Simulation summary

DD-PBE0 on HSE06 geometries gives the Mg-vacancy pair (Mg$_{\mathrm{Hf}}$–V$_{\mathrm{O}}$) in orthorhombic hafnia (space group Pca2$_{1}$, No. 29) (charge -1, spin 1/2, on the O site with 3 Hf at a mean 2.10 Å, about C1 symmetry, nucleus: O with 3 Hf at 2.06 to 2.15 Å and 1 Mg at 2.47 Å, 4.18 Å from the atom with the most spin) (remark: the electron may be partly the host's own) an a$_{iso}$(¹⁷O) of -15.0 MHz, an electron–nuclear dipolar coupling constant T for ¹⁷O (A∥ = A$_{iso}$ + 2T) of -1.73 MHz, a nuclear quadrupole coupling constant of ¹⁷O of -1.23 MHz and a net spin within the atom's Voronoi cell of 0.026 electrons.